We ran transition-state theory with Eckart tunneling on ωB97M-V//ωB97X-D3(BJ) on the gas-phase proton-transfer reaction Ti(CH₃O)Br₃ + CH₃OH → Ti(CH₃O)₂Br₂ + HBr (remark: this method missed its lab check on rates) and found that its log₁₀ reaction probability per collision (100 °C, high-pressure limit) is -7.4, its log₁₀ reaction probability per collision (200 °C, high-pressure limit) is -6.9, its log₁₀ reaction probability per collision (300 °C, high-pressure limit) is -6.6 and its log₁₀ reaction probability per collision (400 °C, high-pressure limit) is -6.3.
When the gas-phase protolysis TaH2(CH3O)Cp2 + CH3OH → TaH(CH3O)2Cp2 + H2 is calculated with transition-state theory with Eckart tunneling on ωB97M-V//ωB97X-D3(BJ) (remark: this method missed its lab check on rates; part of the path wasn't followed, so the barrier may be higher), the log₁₀ reaction probability per collision (100 °C, high-pressure limit) is -17.1, the log₁₀ reaction probability per collision (200 °C, high-pressure limit) is -14.6, the log₁₀ reaction probability per collision (300 °C, high-pressure limit) is -13.0 and the log₁₀ reaction probability per collision (400 °C, high-pressure limit) is -11.8.
We ran transition-state theory with Eckart tunneling on ωB97M-V//ωB97X-D3(BJ) on the oxidative addition reaction Rh(CH₂CHCH₂)(CO)₂ + CH₃OH → RhH(CH₂CHCH₂)(CH₃O)(CO)₂ in the gas phase (remark: this method missed its lab check on rates; may be far slower at low pressure) and found that its log₁₀ reaction probability per collision (100 °C, high-pressure limit) is -29.0, its log₁₀ reaction probability per collision (200 °C, high-pressure limit) is -24.1, its log₁₀ reaction probability per collision (300 °C, high-pressure limit) is -20.8 and its log₁₀ reaction probability per collision (400 °C, high-pressure limit) is -18.5.
When the gas-phase oxidative addition Rh(hfac)(CO)2 + NH3 → RhH(hfac)(NH2)(CO)2 (hfac: hexafluoroacetylacetonate) is calculated with transition-state theory with Eckart tunneling on ωB97M-V//ωB97X-D3(BJ) (remark: this method missed its lab check on rates; may be far slower at low pressure), the log₁₀ reaction probability per collision (100 °C, high-pressure limit) is -27.2, the log₁₀ reaction probability per collision (200 °C, high-pressure limit) is -22.4, the log₁₀ reaction probability per collision (300 °C, high-pressure limit) is -19.2 and the log₁₀ reaction probability per collision (400 °C, high-pressure limit) is -16.9.
We ran transition-state theory with Eckart tunneling on ωB97M-V//ωB97X-D3(BJ) on the gas-phase protolysis TiCpCl3 + N2H4 → Ti(NH2NH)Cl3 + CpH (remark: this method missed its lab check on rates) and found that its log₁₀ reaction probability per collision (100 °C, high-pressure limit) is -19.8, its log₁₀ reaction probability per collision (200 °C, high-pressure limit) is -17.1, its log₁₀ reaction probability per collision (300 °C, high-pressure limit) is -15.2 and its log₁₀ reaction probability per collision (400 °C, high-pressure limit) is -13.9.
We ran transition-state theory with Eckart tunneling on ωB97M-V//ωB97X-D3(BJ) on the gas-phase oxidative addition Pt(CH3)2(cod) + HBr → PtH(CH3)2(cod)Br (cod: 1,5-cyclooctadiene) (remark: this method missed its lab check on rates; may be far slower at low pressure) and found that its log₁₀ reaction probability per collision (100 °C, high-pressure limit) is -14.8, its log₁₀ reaction probability per collision (200 °C, high-pressure limit) is -12.6, its log₁₀ reaction probability per collision (300 °C, high-pressure limit) is -11.1 and its log₁₀ reaction probability per collision (400 °C, high-pressure limit) is -10.1.
When the gas-phase protolysis PtClF(CO)2 + HF → PtF2(CO)2 + HCl is calculated with transition-state theory with Eckart tunneling on ωB97M-V//ωB97X-D3(BJ) (remark: this method missed its lab check on rates), the log₁₀ reaction probability per collision (100 °C, high-pressure limit) is -15.8, the log₁₀ reaction probability per collision (200 °C, high-pressure limit) is -13.4, the log₁₀ reaction probability per collision (300 °C, high-pressure limit) is -11.8 and the log₁₀ reaction probability per collision (400 °C, high-pressure limit) is -10.6.
We ran transition-state theory with Eckart tunneling on ωB97M-V//ωB97X-D3(BJ) on the gas-phase ligand-exchange reaction WO(CH₃)₂F₂ + Al(CH₃)₃ → WO(CH₃)₃F + Al(CH₃)₂F (remark: not checked against measurements; in ωB97M-V at 300 °C it's limited by collisions, so only an upper bound; overstated, as the saddle lies below the reactants) and found that its log₁₀ reaction probability per collision (100 °C, high-pressure limit) is 0.0, its log₁₀ reaction probability per collision (200 °C, high-pressure limit) is 0.0, its log₁₀ reaction probability per collision (300 °C, high-pressure limit) is -0.2 and its log₁₀ reaction probability per collision (400 °C, high-pressure limit) is -0.7.